Calculated properties

According to HSE06, monoclinic Ba2S6SnSr3 in C2, No. 5 has an excess enthalpy over a mechanical mixture of C2/m Ba5SnS6 and C2/m Sr5SnS6 of 8.873 meV per atom.